First-principles data

1. KPtTl in P21/m, monoclinic, spin-unpolarized: r²SCAN heat of formation -0.26 eV/atom
2. LiP4 in C2/m: r²SCAN heat of formation -0.23 eV/atom
3. Li3Al2Nb3O12 in R-3, rhombohedral: HSE calculated Eg 4.37 eV
4. Mo2Ir2C in R-3m, rhombohedral: r²SCAN heat of formation -0.12 eV/atom
5. OsAsP in Pmn21, orthorhombic: vdW-DF3-opt2 heat of formation -0.37 eV/atom
6. Ba2MgMoN4 in P3121, gap: HSE06, wavelength: 589, thickness: 500: GGA-PBEsol calculated Kane parameter Ep for the transition across the lowest direct bandgap 0.03 eV
7. BeSb2 in I41/amd, tetragonal: r2SCAN+rVV10 heat of formation 0.01 eV/atom
8. CuGaI4 in I-4, tetragonal: HSE calculated Eg 2.76 eV
9. Au2HfIn in Fm-3m: r²SCAN electrical resistivity due to phonon scattering at 300 K in the direction of highest conductivity, calculated with r²SCAN 19.20 μΩ cm, ratio of the largest to the smallest principal resistivity calculated with r2SCAN 1, phonon-limited resistivity at 77 K from the Ziman formula (r2SCAN) 4.42 μΩ cm, r2SCAN phonon-limited TCR at 300 K 0.34 % per K, r2SCAN Drude scattering time τ at 300 K 7.8 fs, intraband plasma energy at the r2SCAN level 5.73 eV
10. HgCdGeTe4 in I-4: r2SCAN+rVV10 ρ 6.50 g cm⁻³, formation energy ΔEcp relative to the most competing phases 1 meV atom⁻¹, atomisation energy per atom 2.52 eV/atom
11. TlIn(BO3)2 in R-3, rhombohedral: r²SCAN effective hole mass mh* along the direction of largest mass 3.16 m_e, separation ΔE between the top valence band and the next lower band at the hole band edge 0.66 eV, minimum vertical separation between the two lowest conduction bands near the CBM 3.87 eV, minimum energy spacing between the highest and second-highest valence bands near the band edge 0.32 eV
12. ZrCu4Ag in F-43m, cubic: PBEsol with the coupling to phonons Sommerfeld coefficient 14.33 mJ/(mol K²)
13. Zn3NbN4 in P-43m, cubic: PBEsol, quasi-harmonic to first order orientationally averaged linear TEC α at T = 300 K (GGA-PBEsol) 4.6 ppm/K, mean linear CTE (300–1000 K, PBEsol) 6.0 ppm/K, Grüneisen γ (PBEsol, 300 K) 0.75, PBEsol thermal pressure coefficient at 300 K 2.06 MPa/K
14. CaSc2S4 in C2/m, temperature: 300: Boltzmann equation in PET-MAD, on a structure that the potential relaxed and DFT didn't mean LTC at 300 K (phonon Boltzmann equation, machine-learned force field) 4.15 W/m·K, lattice thermal conductivity along the most conductive direction at 300 K from the Boltzmann transport equation with a machine-learned potential 6.93 W/m·K, LTC in the most thermally resistive direction at 300 K from the phonon Boltzmann equation with MLIP force constants 1.54 W/m·K, κL anisotropy (max/min) at 300 K from the phonon BTE with an ML potential 4.50, mean lattice contribution to the thermal conductivity at 300 K with all elements monoisotopic (Boltzmann equation, machine-learnt potential) 4.18 W/m·K, mean ratio of phonon linewidth to phonon frequency at 300 K from the Boltzmann equation with MLIP force constants 1.4 %
15. KP2 in P21/m, monoclinic, spin-unpolarized: r2SCAN+rVV10 ρ 1.87 g cm⁻³, atomisation energy per atom 3.12 eV/atom, density of states at the Fermi energy 0.178 per eV per atom
16. NaCuH3 in I4/mcm, tetragonal: r2SCAN, harmonic lowest optical phonon frequency ω_opt(Γ) in r2SCAN (< 0 if imaginary) 131 cm-1, highest Γ-point phonon frequency without LO-TO splitting (r2SCAN) 1399 cm-1, lowest wavenumber of the cell-doubling phonons calculated with r2SCAN (negative if imaginary) 126 cm-1, wavenumber of the largest imaginary mode at the r²SCAN level (written as negative, 0 if absent) 0 cm-1, highest phonon frequency calculated with r2SCAN 1432 cm-1, first moment of the normalized r2SCAN phonon density of states 627 cm-1
17. Ca2Ir in I4/mcm: r2SCAN+rVV10 magnetic moment per atom 0.00 Bohr magnetons per atom
18. SrH2 in Fm-3m, cubic, temperature: 300, carriers: holes, doping: 19: phonons at Γ and the response to a field (r2SCAN+rVV10) static relative permittivity supplied to AMSET 8.5, effective polar phonon frequency in energy units 126 meV
19. ThPa3Co4Sn4 in P-62m: r²SCAN volume per atom 20.0 Å³/atom
20. skutterudite IrP3 in Im-3, cubic: r²SCAN heat of formation -0.75 eV/atom
21. BiGaTeO6 in P-31c, trigonal: a calculation of effective masses (r2SCAN on HSE06's structure, without spin-orbit coupling) magnitude of the exchange splitting of the valence band edge 0.00 eV
22. Li3Pd2Cu in P-3m1, trigonal: r²SCAN heat of formation -0.24 eV/atom
23. Tb2W2C3 in C2/m, monoclinic: r²SCAN ρ 11.51 g cm⁻³, formation energy ΔEcp relative to the most competing phases -26 meV atom⁻¹, density of states at the Fermi energy 0.22 per eV per atom
24. Ac4Bi3Po in Pm-3m: r2SCAN+rVV10 heat of formation -1.36 eV/atom
25. LiPN2 in I-42d: r2SCAN+rVV10 heat of formation -1.01 eV/atom
26. RbAu(IO3)4 in C2: DD-r2SCANH with spin-orbit coupling offset of the lowest direct gap above the band gap computed with DD-r²SCANH 0.18 eV
27. BiSbCl4 in P1, triclinic: r2SCAN+rVV10 ρ 4.69 g cm⁻³, atomisation energy per atom 2.71 eV/atom
28. CdGeSeBr2 in Cmcm, orthorhombic: r²SCAN heat of formation -0.66 eV/atom
29. BiO(HCO2) in P21/m: r²SCAN ion-clamped dielectric constant 4.06, minimum optical phonon frequency at q = 0 -100 cm-1, highest zone-centre vibrational frequency including the LO shift 3083 cm-1
30. Li10Sc3TeBr17 in P1: r2SCAN, of the electrons alone, at long wavelengths refractive index 1.892, double refraction 0.081
31. La2O2(SO4) in I-42m: r2SCAN+D4 ρ 5.08 g cm⁻³, formation energy ΔEcp relative to the most competing phases 87 meV atom⁻¹ [lab value: La2O2(SO4) (C2/c): density 5.58 g/cm³ (X-ray density)]
32. Sc2Sn7 in I-4m2, tetragonal: r²SCAN ρ 6.76 g cm⁻³, atomisation energy per atom 3.70 eV/atom, density of states at the Fermi energy 0.449 per eV per atom